Computed values

At the PBEsol level, an Al substitutional on Hf in monoclinic hafnia (P2_1/c) (q = +1) (remark: rough, as a distortion around the defect is nearly unstable) shows a smallest eigenvalue of the on-site force-constant matrix of Al of 11.3 eV/Å², an intermediate principal value of the onsite force-constant tensor Φii of the aluminum atom of 19.8 eV/Å² and a largest eigenvalue of the on-site force-constant matrix of Al of 23.5 eV/Å². According to HSE06, the Al interstitial in 3C-silicon carbide (q = +3) has a diagonal element of the isotropic on-site force-constant matrix of Al of 31.4 eV/Å². According to r²SCAN, Al at a substitutional site in diamond (carbon) (defect charge +1, spin magnetic moment 2 μB) (remark: rough, as its spin state depends on the k-points; sensitive to a small gap between the defect's levels) has a smallest eigenvalue of the on-site force-constant matrix of Al of 29.9 eV/Å², an intermediate principal value of the onsite force-constant tensor Φii of the aluminum atom of 29.9 eV/Å² and a largest eigenvalue of the on-site force-constant matrix of Al of 42.1 eV/Å². According to r²SCAN, Al on Sn's site in rutile SnO2 (P42/mnm) (charge -1) has a smallest eigenvalue of the on-site force-constant matrix of Al of 10.8 eV/Å², an intermediate principal value of the onsite force-constant tensor Φii of the aluminum atom of 12.5 eV/Å² and a largest eigenvalue of the on-site force-constant matrix of Al of 18.0 eV/Å².